Calculated properties

formula, space group, system, functional, remark, result
Ru(0001)-(1×1)-H with H in all fcc hollows, -, "surface Ru atom (bonded to 2 H and 9 Ru; level with the adsorbate-free surface's top heavy atom; one of 3 alike) beside reacted ZrCp(NMe2)3 (turned into C11H24N3Zr (with H from the slab, with no bond to the surface)), adsorption density 0.99 nm⁻²", PBEsol ΔSCF on r2SCAN+rVV10 geometries, "its lab check passed, but had no case like this; other products may be lower", BE(Ru 3d5/2) relative to the Fermi edge with single-line experimental calibration 279.72 eV; EB(Ru 3d5/2) − EB(substrate Ru 3d5/2) -0.27 eV
gaseous Mo(MeCp)(CO)2(NO), -, name: dicarbonyl(methylcyclopentadienyl)(nitrosyl)molybdenum, binary-encounter-Bethe (BEB) theory on Hartree-Fock orbitals with an ωB97M-V threshold, not checked against measurements; its ionization threshold is unsure; Hartree-Fock's electronic state may differ from DFT's, total ionization cross section at an incident electron energy of 8 eV 0.129 Å²; total ionization cross section at an incident electron energy of 10 eV 1.08 Å²; total ionization cross section at an incident electron energy of 12 eV 2.50 Å²; total ionization cross section at an incident electron energy of 15 eV 4.50 Å²; total ionization cross section at an incident electron energy of 20 eV 8.83 Å²; total ionization cross section at an incident electron energy of 30 eV 16.6 Å²
the gas-phase dissociative ionization e⁻ + AlH3(SMe2) → AlH2(SMe2) + H⁺ + 2 e⁻, -, -, PBE0-D3(BJ)//ωB97X-D3(BJ), not checked against measurements, thermochemical reaction threshold ΔE(0 K) 17.08 eV
single gas-phase pair of neutral F and Cd atoms, -, "lowest electronic state found, interaction energy divided by the bare nuclear Coulomb repulsion", scalar-relativistic r2SCAN, not checked against measurements, Coulomb screening function at an internuclear distance of 1.1 Å 0.00727; Coulomb screening function at an internuclear distance of 1.2 Å 0.00467; Coulomb screening function at an internuclear distance of 1.3 Å 0.00279; Coulomb screening function at an internuclear distance of 1.4 Å 0.00147; Coulomb screening function at an internuclear distance of 1.5 Å 0.000560; Coulomb screening function at an internuclear distance of 1.6 Å -4.88e-05
gaseous NbF5(OH2)⁻, -, "doublet, anion of: aquapentafluoroniobium", ωB97X-D3(BJ), -, charge on the Nb atom from Hirshfeld population analysis (HPA) 0.73 e; minimum Hirshfeld atomic charge q(F) -0.40 e; maximum Hirshfeld partial charge among the F atoms -0.32 e; Hirshfeld charge on the aqua ligand 0.07 e; Hirshfeld spin on Nb 0.82; lowest Hirshfeld spin population on a single F atom 0.00
initially clean Cu(100) after adsorption of 15.8 Br atoms per nm², -, 1.01 nm^2 surface supercell, r2SCAN+rVV10, "a rebuilt layer, which a real surface needn't reach; from a provisional projection", "average back-bond ICOHP to Cu before surface modification (bonds that stay intact, surface Cu that receives 2 added Br) -0.85 eV; mean ICOHP of the intact Cu–Cu back bonds after modification, for surface Cu bonded to 2 added Br -0.82 eV"
amorphous phase of LaAlO3, -, "reaction La-O + NH3 → La-NH2 + H-O of one molecule with one La-O bond, at one 2.37 Å bond picked for a low product, with the attacked La bonded to 6 O, and the leaving O to 4 La at angles of 96°, 115° and 138° to the bond", rev-vdW-DF2 on r2SCAN+rVV10 geometries, the same calculation in r2SCAN+rVV10 missed its lab check on reaction energies; a learned potential made the glass; other bonds change too; the search is unsure in glasses with a metal; the attacked bond doesn't fully break, "energy of reaction from the separated gas molecule and glass, negative when energetically favored -0.53 eV"
tetragonal tantalum nickel phosphide Ta5Ni4P4, I4/m, crystal structure from r2SCAN, LAK, -, ρ₀λ product along a (constant mean free path approximation) 25.3 ×10⁻¹⁶ Ω m²; c-axis ρ₀λ figure of merit in the constant-mean-free-path approximation 21.4 ×10⁻¹⁶ Ω m²; constant-mean-free-path ρλ (harmonic mean over the three principal axes) 23.8 ×10⁻¹⁶ Ω m²